* protolytic elimination of CH₃OH from Hf(CH₃O)₃(NH₂) + NH₃ to form Hf(CH₃O)₂(NH₂)₂ in the gas phase: ωB97X-D3(BJ) ΔS_r(T = 298 K, P = 1 bar) 10.0 J/(mol K), ΔZPE_rxn 1.1 kJ mol⁻¹
* amorphous phase of In-Ga-Zn-O with 3:1:1 cation stoichiometry, O atom (neighbours Ga at 1.83 Å (which has 4 O), Zn at 1.95 Å (4 O), In at 2.08 Å (5 O)), quenched structure 8, no defects, broadening of 1 eV, energy axis shifted so the ZnO peak matches experiment: r2SCAN with a full core hole (remark: not checked against measurements; a learned potential made the glass) O K-edge absorption intensity at the top of peak 1 of 3 (as a cross section) 0.92 Mb, O K-edge XANES peak height (absolute cross section, 2nd of 3 peaks) 1.07 Mb, O K-edge XANES peak cross-section (peak 3 of 3) 0.46 Mb
* the reaction SiHCl3* → SiHCl2* + Cl* on Si-terminated CoSi2(111) precovered with 16.1 Si per nm², 1.12 nm² cell: r2SCAN+rVV10//rev-vdW-DF2 (remark: the same calculation in rev-vdW-DF2 missed its lab check on clean surfaces' barriers) activation barrier relative to the adsorbed reactant 0.75 eV, E_a of the reverse step, with the products adsorbed apart as the reference 1.76 eV, transition-state energy relative to the gas-phase reactant 0.38 eV
* M-phase (P21/c) ZrO₂ (001) film with 6 layers of metal ions and vacuum on both sides, (2×1) slab cell, clean, 1 Al-for-Zr and 1 F-for-O substitutions per 54 Å² surface unit cell, dopants in the surface cation plane: r2SCAN+rVV10 (remark: not checked against measurements) E_sol(Al) per Al, corundum and HF absorbed, monoclinic ZrO₂ and H₂O expelled -1.464 eV per Al, change in E_vac(dopant side) − E_vac(far side) due to doping 0.35 eV
* zincblende AlP, substitutional Re on the Al site: r2SCAN with HSE06 band edges (remark: such peaks were too low in GaN) photoluminescence peak energy for radiative recombination of a conduction-band electron with the defect in charge state +1 1.09 eV
* amorphous In-Ga oxide (In:Ga = 1:5), O atom (bonded to 3 Ga at 1.88 to 2.01 Å), defect-free, quenched sample 3: r2SCAN with semicore states (remark: such values missed their lab check; a learned potential made the glass) oxygen-17 quadrupolar coupling C_Q 3.93 MHz
* bare TiN(100) surface, reaction TiCl3* → TiCl2* + Cl* (further dissociation; following TiCl4 → TiCl3* + Cl*; the grafted Ti is bonded to one N of the surface), A = 1.16 nm² per surface cell: transition-state theory on RPBE//r2SCAN+rVV10 (remark: not checked against measurements) log10[k(100 °C)/s⁻¹] -2.0, log10[k(200 °C)/s⁻¹] 1.1, log10[k(300 °C)/s⁻¹] 3.2, log10[k(400 °C)/s⁻¹] 4.6
* IrO₂ (#136), Co diffusion via vacancies, replacing iridium, with an iridium-site vacancy as its partner: PBEsol on r2SCAN geometries Co magnetic moment in the lowest-energy configuration 0 Bohr magnetons
* W₂N (#141), freestanding 0.75-nm-thick (101)-oriented thin film, 12-atomic-layer slab, W-terminated on both sides, each cut 0.94 Å above the next N/W layer: RPBE on rescaled r2SCAN geometries (remark: not checked against measurements) per-atom excess energy E_exc vs. bulk (0 K) 0.568 eV/atom, surface excess energy based on nominal area at 0 K 2.79 J/m2
* RuCp2 adsorbed on InP(100)-(2×2), ending in P dimers with one H each, non-dissociative adsorption, θ = 0.72 nm⁻²: r2SCAN+rVV10 nearest nonbonded approach of adsorbate H to surface In 3.12 Å, maximum adsorption-induced Ru–C bond length change 0.013 Å
* hydroxylated α-cristobalite SiO₂(101) (single silanols, 4.9 OH/nm²), band of the O-H stretch of OH bonded to Si (one mode per cell) at the reacting site before the step O-SiMe3* + GaMe3 → O-GaMe2* + SiMe4 (earlier: SiMe3(NMe2) binds at O-H and loses NMe2 as HNMe2), in-plane cell area of 1.6 nm²: rev-vdW-DF2 (remark: not checked against measurements) infrared intensity I_⊥ (per cell, field perpendicular to the surface plane) 29 km/mol
* alpha-Al₂O₃ (#167), oxygen divacancy, total magnetic moment 1 μB for q = +3 and 0 μB for q = +2: HSE (remark: one charge is never the lowest (negative U); a lower electronic state was found; the pair isn't bound at some charges; such barriers missed their lab check, and real ones can be far lower) classical hole capture barrier at charge +2 from the configuration coordinate diagram 0.32 eV, Marcus hole-capture barrier, q = +2 0.30 eV
* Zn/Ta-substituted BaTiO₃ in the perovskite structure (1 Ti-site Zn and 2 Ti-site Ta per 8 f.u.), zero-stress geometry with Cm symmetry, lowest-energy atomic arrangement found, axes chosen so that a_pc ≤ b_pc ≤ c_pc: GGA-PBEsol (remark: not checked against measurements; the cell is polar, so this may be a frozen ferroelectric's response; includes local shifts around the defects) P_ionic from formal oxidation states 15.2 μC cm⁻²
* zincblende ZnS (#216), substitutional In on the Zn site: DD-RSH-CAM (remark: a lower state may be missing; a charge may not be stable; this method missed its lab check) trap level E_t − E_v (0/+) 3.70 eV, trap depth E_c − E_t (0/+) 0.39 eV, trap level E_t − E_v (-/0) 3.76 eV, trap depth E_c − E_t (-/0) 0.34 eV [experimental value: ZnS (phase not stated): defect level below the conduction band 0.5 eV (for In, donor, Zn site)]
* single Ru atom adsorbed on Au(111) at a biaxial strain of −3%: RPBE (remark: the same calculation in r2SCAN+rVV10 missed its lab check on metal adatoms) ΔE_ads from the free atom (negative = exothermic) -2.565 eV
* GaAlAs₂:Se (P-4m2, 6.25% of As sites, [Se] = 1.4×10²¹ cm⁻³), chemically ordered alloy, periodic neutral impurities, r2SCAN lattice of the undoped host, spin-orbit coupling neglected: LAK on r2SCAN geometries (remark: not checked against measurements) ΔE of the lowest split CBM level (doped minus undoped) -0.175 eV, spectral weight of the lowest level of the split conduction band edge 48 %, shift with doping of the next-to-lowest level of the split conduction band minimum (CBM) -0.062 eV, spectral weight of the first excited sublevel of the split conduction band minimum (CBM) 50 %